{"compound": "Al₃Cu₃Pt₂", "space_group": "P6̄2m, #189", "method": "r²SCAN", "ρph(300 K) in the ab plane [μΩ·cm]": 11.16, "ρc (phonon-limited, 300 K) [μΩ·cm]": 13.55, "λe-ph": 0.324, "electronic mean free path at room temperature [nm]": 13.18}
{"compound": "WMnCoGa", "space_group": "I4/mmm", "method": "PBEsol+DMFT", "long-time d-shell moment in the paramagnet (maximum over sites) [μB]": 0.301, "max. d-shell μ_inst [μB]": 1.912, "quasiparticle mass renormalisation": 1.377}
{"compound": "ZrHfCN", "space_group": "I4₁md, #109", "method": "mBEEF", "volume per atom [Å3/atom]": 12.1}
{"compound": "V₄WSc", "space_group": "F4̄3m, #216", "method": "GGA-PBEsol", "frequency of the lowest Γ-point optical mode (negative values denote imaginary frequencies) [1/cm]": 134.1}
{"compound": "LiCdInSe3", "space_group": "Cm", "system": "+2.4% biaxial strain in the (001) plane", "method": "GGA-PBEsol", "remark": "doubtful", "low-frequency dielectric constant": 10.2}
{"compound": "TiNbMn2", "space_group": "P4/mmm", "method": "r2SCAN+rVV10", "net spin moment [μB/atom]": 0.15}
{"compound": "TiMoN", "space_group": "P4/nmm", "method": "r²SCAN", "remark": "without LO-TO splitting", "highest phonon wavenumber at q = 0 (without LO–TO splitting) [1/cm]": 619}
{"compound": "PtCo₂Nb", "space_group": "Fm3̄m, #225", "method": "GGA-PBEsol", "heat of formation [eV atom⁻¹]": -0.17}
{"compound": "Ti2HfZn", "space_group": "I4/mmm", "system": "on the lattice of Ti2NbZn", "method": "GGA-PBEsol", "resistivity ρ at 300 K [μΩ·cm]": 39.0}
{"compound": "AlOsMoLi", "space_group": "F4̄3m, #216", "system": "+2.4% biaxial strain in (001), no Poisson relaxation", "method": "r²SCAN", "electronic DOS in a window of about ±0.2 eV centered on the Fermi energy [states/eV per atom]": 0.101, "E_strained − E_unstrained [meV atom⁻¹]": 20.76, "average in-plane normal stress (+ tensile, − compressive) [GPa]": 9.540}
{"compound": "AlIrRuZr", "space_group": "F4̄3m, #216", "method": "r2SCAN+rVV10", "volume per atom [Å3/atom]": 15.4}
{"compound": "MoTi₃CN", "space_group": "Imm2, #44", "method": "HISS", "electronic DOS in a window of about ±0.2 eV centered on the Fermi energy [states/eV per atom]": 0.292}
{"compound": "SrAg2Al2", "space_group": "I4/mmm", "method": "MS-PBEl", "electronic DOS in a window of about ±0.2 eV centered on the Fermi energy [states/eV per atom]": 0.456}
{"compound": "ZnCa₂O₃", "space_group": "P2₁/m, #11", "method": "GGA-PBEsol", "remark": "without LO-TO splitting", "highest phonon wavenumber at q = 0 (without LO–TO splitting) [1/cm]": 529}
{"compound": "Ti₃S₂Se₄", "space_group": "P3m1, #156", "system": "(0001)-plane biaxial strain: +1%", "method": "BEEF-vdW", "volume per atom [Å3/atom]": 23.4}
{"compound": "Ga₅In₃P₂As₆", "space_group": "R3m, #160", "system": "1 GPa", "method": "r2SCANh+SOC", "calculated bandgap [eV]": 0.77}